Computed values

- Nb cluster of 4 atoms on the Si(111) surface, each top Si site bearing a single CH3, unreacted with the surface: r2SCAN+rVV10 (remark: this method missed its lab check; may include a change of the surface itself; rests on an intact structure that is metastable against reacting with the surface) E(heaped or upright) − E(flat-lying) -0.07 eV
- C (Fd-3m), Ni on C's site, charge -1, spin 3/2, about Td symmetry, nucleus: C with 4 C at 1.50 to 1.55 Å, 2.56 Å from the atom with the most spin, mean of 12 alike: PBEsol on HSE06 geometries A_iso(¹³C) -0.29 MHz, b(¹³C) (where A∥ = a + 2b) 0.88 MHz, net spin within the atom's Voronoi cell 0.017 electrons
- short-circuited W(110)/ZrO2(001)/W(110) capacitor with a polar Pca2_1 film, 8 cation planes thick, bcc W strained to fit the film, abrupt single-domain model, polarization counted from cubic fluorite, with 1 O added for each outermost cation at its top interface, polarized away from the top interface: r2SCAN+rVV10 (remark: the same calculation in HSE06 missed its lab check) electron injection barrier at the electrode from which the polarization points away 1.93 eV, EC − EF at the interface that the polarisation points towards 1.95 eV, hole barrier Φh at the interface with negative bound polarization charge 2.49 eV, hole injection barrier at the electrode to which the polarization points 2.47 eV
- m-hafnia, Ti_Hf-F_i pair, charge -2, spin 1/2, about C1 symmetry, nucleus: Hf with 7 O at 2.06 to 2.24 Å, 3.37 Å from the atom with the most spin: DD-PBE0 on HSE06 geometries (remark: hardly checked against measurements for such a metal; the isotropic part lacks core polarization) Hf-177 isotropic HFCC 6.74 MHz, ¹⁷⁷Hf anisotropic hyperfine parameter b (A∥ = a + 2b) -0.20 MHz
- amorphous Ga-Zn oxide (Ga:Zn = 1:5), H that isn't a hydroxyl's at an O vacancy holding one H (charge 0; with one electron trapped on metals): LAK on r2SCAN geometries (remark: not checked against measurements; a learned potential made the glass; such forms are almost never the stable ones; most sites may ionize in a larger cell; some sites aren't minima in HSE06) average isotropic ¹H hyperfine coupling constant over 25 sites 66 MHz, lowest ¹H A_iso among 25 sites 3.0 MHz, isotropic part of the ¹H hyperfine tensor (highest value among 25 sites) 206 MHz, spread (1 s.d.) of the isotropic hyperfine constant a_iso of ¹H among 25 sites 65 MHz, isotropic ¹H hyperfine coupling, mean over the 4 sites where it's bonded to 1 Ga and 1 Zn 93 MHz, isotropic ¹H hyperfine coupling, mean over the 15 sites where it's bonded to 2 Zn 67 MHz
- amorphous In-Ga-O with In:Ga = 1:2, In atom (neighbours O at 2.06, 2.09, 2.09, 2.18, 2.40 and 2.53 Å; nearest metal Ga at 2.95 Å; 2.69 Å from the defect) at interstitial H (charge +1; as a hydroxyl; nearest metals Ga at 2.5 Å, In at 2.6 Å, Ga at 2.6 Å, In at 2.7 Å and In at 2.9 Å): r2SCAN ΔSCF (remark: not checked against measurements; a learned potential made the glass; without the cell's charged background, about 0.2 eV higher per unit of positive charge) In 3d binding energy relative to the average for indium in the defect-free film 0.55 eV
- the reaction CH2N* → HCN* + H* on Al-terminated NiAl(100): harmonic transition-state theory on optB88-vdW//rev-vdW-DF2 (remark: the same calculation in rev-vdW-DF2 missed its lab check on barriers; the barrier may be too low, as DFT didn't follow the whole path) log₁₀ of the forward rate constant kf (s⁻¹) at 200 °C 7.4, log₁₀ of the forward rate constant kf (s⁻¹) at 300 °C 8.4, log₁₀ of the forward rate constant kf (s⁻¹) at 400 °C 9.2, log10 of the backward rate constant in site⁻¹ s⁻¹ at 300 °C and unit coverages 5.0
- InGaZnO4 quenched into the amorphous state at 3 K ps⁻¹, O atom (of those within 4 Å) whose 1s level changes most at an O vacancy holding one H (charge -1; with two electrons trapped on metals): LAK ΔSCF on r2SCAN geometries (remark: not checked against measurements; a learned potential made the glass; without the cell's charged background, about 0.2 eV higher per unit of positive charge; some sites may ionize in a larger cell; some sites include a lasting rearrangement of the glass; most sites are probably less stable than at charge +1) site-averaged O 1s CLS (29 sites, site BE minus mean O BE in the defect-free film) -0.41 eV, Eb(O 1s, lowest of 29 sites) − Eb(O 1s, defect-free film mean) -1.19 eV, O 1s core-level binding energy shift relative to the O average in the defect-free film (maximum over 29 sites) 0.41 eV, mean core-level binding-energy shift ΔEB of O 1s (3 sites bonded to 2 Ga and 1 Zn, zero at the O average of the defect-free film) -0.30 eV, mean core-level binding-energy shift ΔEB of O 1s (3 sites bonded to 1 Ga and 2 Zn, zero at the O average of the defect-free film) -0.59 eV, mean core-level binding-energy shift ΔEB of O 1s (4 sites bonded to 1 In and 2 Ga, zero at the O average of the defect-free film) -0.34 eV
- OH-terminated α-cristobalite SiO2(101) with 4.9 single Si-OH groups per nm², band of the O-H stretch of OH bonded to Al and Hf (one mode per cell) at the reacting site after the step Hf-O-H* + AlMe3 → Hf-O-AlMe2* + CH4 (earlier: HfCl4 binds at O-H and loses Cl as HCl, then H2O replaces the grafted group's Cl with OH, releasing HCl (three times)), 1.6 nm² cell: r2SCAN+rVV10 (remark: such values missed their lab check in r2SCAN+rVV10; the product may have lower forms) harmonic vibrational frequency 3859 cm⁻¹, anharmonic frequency (Morse estimate) 3672 cm⁻¹, harmonic frequency ω of the deuterated analog (D for H) 2811 cm⁻¹
- bare amorphous Al2O3 surface, reaction AlCl3(PMe3)2* + 3 H* (on O) → Al vacancy holding 3 H + AlCl3(PMe3)2(g) at a top Al atom (originally bonded to 3 O), 1.11 nm² cell: r2SCAN+rVV10 (remark: not checked against measurements; a state may be metastable; crowded by its periodic images; one patch of a glass that a learned potential made) desorption energy (E_des) of the etch product 1.97 eV
- AlN (aluminum nitride), Ag_Al defect, charge -2: PBEsol (partly with r2SCAN force constants) + T-matrix (remark: not checked against measurements; the defect's scattering is probably a little low; a charged defect's resonance can depend on the cell's size; from a small supercell, whose images affect the defect strongly) first (lowest) phonon-scattering resonance frequency, from phase shifts, whether sharp or broad 2.4 THz
- CrF3(01-12) slab at its fivefold-coordinated site, reaction Cr* + 3 F* + Al(CH3)3(g) → Cr vacancy + CrF2(CH3)(g) + AlF(CH3)2(g) at a top Cr atom (originally bonded to 5 F), 1.27 nm² cell: RPBE//r2SCAN+rVV10 (remark: r2SCAN+rVV10 missed its lab check on which materials etch; includes a rearrangement of the surface; its electronic state is in doubt) energy change of the overall reaction per etched atom 2.55 eV
- near-interface N dangling bond back-bonded to two Si for Si3N4 on Si(001), 3.0 Å into the amorphous Si3N4 from interface 1, total charge 0, reaction: N-H + H′2 → N-H′ + HH′: r2SCAN+rVV10 (remark: one path at one site in one model; the products have a lower arrangement; not checked against measurements) reverse barrier 1.60 eV, energy of reaction (final minus initial state) 0.40 eV
- the reaction Al(CH3CH(CH2)CH3)Br* → Al(CH3CH(CH2)CH3)* + Br* on Al-terminated D023-ZrAl3(110): rev-vdW-DF2 (remark: this method missed its lab check) transition-state energy relative to the adsorbed reactant 0.11 eV
- H2O* → OH* + H* on acac-precovered Ru(0001) (2.5 acac/nm²), 1.59 nm² cell, acac: acetylacetonate: harmonic transition-state theory on RPBE//rev-vdW-DF2 log₁₀ of the forward rate constant kf (s⁻¹) at 200 °C 4.5, log₁₀ of the forward rate constant kf (s⁻¹) at 300 °C 6.1, log₁₀ of the forward rate constant kf (s⁻¹) at 400 °C 7.2, log10 of the backward rate constant in site⁻¹ s⁻¹ at 300 °C and unit coverages 1.7
- monoclinic zirconium dioxide (P2_1/c, No. 14), Si_Zr-O_i pair, charge -2, at a 3-fold site of O, C1 symmetry, local vibrational mode: the highest of 3, mainly a stretch of O-Si: PBEsol at r2SCAN's lattice (remark: its lab check passed, but had no case like this) vibrational wavenumber in the harmonic approximation using a cell with 72 sites and a single k point 955 cm⁻¹